Task: estimate the r2SCAN meta-GGA result for intermetallic LaNiCuGa2 (No. 129).
Answer: plasma energy 4.32 eV, root-mean-square Fermi velocity 4.10 ×10⁵ m/s, ρ·λ 12.0 ×10⁻¹⁶ Ω m², lowest plasma frequency ωp 3.25 eV, maximum Drude plasma frequency 4.76 eV and ρ0λ along the best axis 9.70 ×10⁻¹⁶ Ω m²

Q: What does r2SCAN+U give for Ba6ZnMn2Cl6F12 (P-3)?
A: The conduction-band effective mass is 1.00 m0.

Q: What does r2SCAN+U give for the sodium plutonium bromide NaPu4Br10 (No. 87)?
A: The Pu local moment is 5.48 Bohr magnetons.

Q: What does r2SCAN+U give for the strontium iron rhodium oxide SrFeRhO6 (No. 149)?
A: The atomic volume is 13 Å³/atom.

Task: estimate the r2SCAN meta-GGA result for Cu4Zn3 (Immm).
Answer: E_f -0.1 eV per atom

Task: estimate the r2SCAN+U result for NiAsO2 (No. 166).
Answer: elastic tensor component C11 182 GPa, elastic tensor component C12 96.5 GPa, elastic tensor component C13 97.9 GPa, elastic tensor component C33 485 GPa, elastic tensor component C44 75.6 GPa and elastic tensor component C14 -8.2 GPa

Q: What does r2SCAN+U give for Cs2V4O9 (I-42d)?
A: The mean Cs Bader volume is 34.8 Å^3, the mean V Bader volume is 8.1 Å^3 and the mean O Bader volume is 16.6 Å^3.

Q: What does r2SCAN+U give for the titanium vanadium oxide TiVO4 (No. 8)?
A: The absolute value of eQV_zz/h at the vanadium nucleus is 7.85 MHz and the frequency of the uppermost V NQR line is 1.68 MHz.

Q: What does r2SCAN meta-GGA give for intermetallic Sc4Ni2Al (No. 194) (remark: metallic, and in good metals electrons carry most of the heat)?
A: The B/G is 2.45, the compressional wave velocity is 5.69 km s⁻¹, the transverse elastic wave velocity vt is 2.93 km s⁻¹, the average sound velocity is 3.28 km s⁻¹, the characteristic Debye temperature Θ is 371 K and the amorphous limit of the lattice thermal conductivity is 0.93 W/(m K).

Q: What does r2SCAN meta-GGA give for intermetallic MnNi3Al2 (No. 164)?
A: The Bader partial charge averaged over Mn sites is 0.58 e, the Bader partial charge averaged over Ni sites is -1.40 e and the Bader partial charge averaged over Al sites is 1.81 e.

Q: What does r2SCAN meta-GGA give for ordered SrMg0.2Zn0.8 (No. 123)?
A: The bulk modulus B0 is 26 GPa.

Task: estimate the r2SCAN+rVV10 result for the palladium titanium sulfide PdTi2S6 (No. 2).
Answer: electron effective mass m* (in-plane) 0.40 m0, electron DOS mass mde 1.4 m0, effective density of states in the conduction band at 300 K 4.2e+19 per cm³, energy difference between the first and second conduction bands 0.23 eV, mh* 1.0 m0 and hole mass mh along the layers 0.67 m0